Simulation summary

| formula | case | method | remark | principal ¹³⁹La hyperfine value (smallest in size) [MHz] | principal ¹³⁹La hyperfine value (middle in size) [MHz] | principal ¹³⁹La hyperfine value (largest in size) [MHz] |
|---|---|---|---|---|---|---|
| A-La2O3 | vacancy–nitrogen defect pair (V(O)–N(O)), charge 0, spin 1/2, on the O site with 6 La at a mean 2.73 Å and the O site with 4 La at a mean 2.39 Å, about Cs symmetry, nucleus: La with 6 O at 2.30 to 2.74 Å, 5.66 Å from the atom with the most spin | HSE06 hybrid DFT | the isotropic part lacks core polarization | 87.1 | 87.6 | 143 |